Computed values

Q: What does PBE give for Li4SeS [P4/mmm]?
A: The energy of mixing from Li2S and Li2Se in the Fm-3m structure is 6.745 meV/atom.

Q: What does revPBE give for Li8SeS3 [Pm-3m] (remark: doubtful: it includes the strain energy of another functional's geometry)?
A: The energy of mixing from Li2S and Li2Se in the Fm-3m structure is 5.270 meV/atom.